First-principles data

* alpha-cristobalite SiO2 (101) surface carrying 4.9 × 10¹⁴ single silanols/cm², band of the O-H stretch of hydrogen-bonded OH bonded to Hf (one mode per cell) at the reacting site before the step O-Hf(C5H5)(OH)2* + H2O → O-Hf(OH)3* + CpH (earlier: HfCp(NMe2)3 binds at O-H and loses NMe2 as HNMe2, then H2O replaces the grafted group's NMe2 with OH, releasing HNMe2 (twice)), 1.6 nm² cell: rev-vdW-DF2 (remark: not checked against measurements) I_IR per cell (E ⊥ surface) 73 km/mol